Simulation summary

amorphous Ga-Zn-O with Ga:Zn = 5:1, O atom (bonded to 3 Ga; 2.62 Å from the defect) at interstitial H (charge -1; as H on metal; nearest metals Ga at 1.5 Å, Ga at 2.5 Å, Ga at 2.8 Å, Ga at 2.9 Å and Ga at 2.9 Å) by r2SCAN (remark: such values missed their lab check; a learned potential made the glass; usually not the lowest form at this charge; includes a lasting rearrangement of the glass) -> quadrupole coupling C_Q of ¹⁷O 4.13 MHz, field-gradient asymmetry η 0.05
O diffusing outward at the Si/Ti-terminated (131) surface of TiSi2 in the C54 structure, cell axes ordered a < b < c, 1.4 O/nm², subsurface (0–2.15 Å) → surface, most stable sites by RPBE + harmonic transition-state theory on rescaled rev-vdW-DF2 geometries and vibrations (remark: not checked against measurements; run without spin, though it may be magnetic) -> log10 of the rate constant in s⁻¹ (200 °C) 11.9, log10 of the rate constant in s⁻¹ (300 °C) 12.1, log10 of the rate constant in s⁻¹ (400 °C) 12.2
cristobalite-like GeSe2 (I-42d), Ni interstitial, each chemical potential set to the energy per atom of the pure element by r²SCAN+rVV10 with HSE06 band edges (remark: a lower state may be missing; not checked against measurements) -> formation energy with Fermi level in mid gap 0.47 eV, most stable charge with Fermi level in mid gap 1 e
amorphous Ga-Zn-O with Ga:Zn = 2:1, Ga atom (bonded to 5 O at 1.84 to 2.02 Å), no defects, quench #7 by LAK on r²SCAN geometries (remark: such values missed their lab check; a learned potential made the glass) -> quadrupole coupling C_Q of ⁷¹Ga -17.5 MHz
monoclinic HfO2 (P21/c), F interstitial, in the q = -1 charge state by r2SCAN -> distance from F to Hf (the 3rd nearest Hf) 2.45 Å, stretching force constant between F and Hf (the 3rd nearest Hf) -2.4 eV/Å², distance from F to O (the 5th nearest O) 2.50 Å, stretching force constant between F and O (the 5th nearest O) 3.6 eV/Å², distance from F to O (the 6th nearest O) 2.56 Å, stretching force constant between F and O (the 6th nearest O) 2.7 eV/Å²
amorphous Ga-Zn-O with Ga:Zn = 1:2, O atom (neighbours Ga at 1.84 Å (which has 4 O), Zn at 2.05 Å (4 O), Zn at 2.05 Å (4 O), Zn at 2.09 Å (4 O)), melt-quench model no. 5, without defects, 1 eV smearing, energy calibration from the experimental ZnO peak position by r²SCAN with half a core hole (remark: not checked against measurements; a learned potential made the glass) -> peak cross-section of the O K-edge absorption (the only peak) 1.44 Mb
hexagonal La2O3 (P-3m1), Si on La's site next to Zr on La's site, charge +1, spin 1/2, about Cs symmetry, nucleus: Zr with 5 O at 2.04 to 2.45 Å and 1 Si at 3.09 Å, part of the defect and with the most spin by PBEsol on HSE06 geometries (remark: hardly checked against measurements for such a metal; this charge is never the stable one; much of the isotropic part may be the PAW potential's error; the isotropic part is numerically unsure by about 3 MHz; the orbital term is left out, and may be large; the isotropic part lacks core polarization) -> isotropic ⁹¹Zr hyperfine coupling a -203 MHz
amorphous In-Zn-O with In:Zn = 1:1, O atom (bonded to 1 In and 3 Zn; 3.10 Å from the defect) at interstitial H (charge +1; as a hydroxyl; nearest metals Zn at 2.5 Å, Zn at 2.5 Å, In at 2.6 Å, Zn at 2.9 Å and Zn at 2.9 Å) by r2SCAN (remark: not checked against measurements; a learned potential made the glass; without the cell's charged background, about 0.2 eV higher per unit of positive charge; with the core hole its sign may differ) -> initial-state O 1s binding-energy shift (relative to its element's mean in the defect-free film) -0.01 eV, initial-state O 1s binding-energy shift (relative to the same atom without the defect) -0.02 eV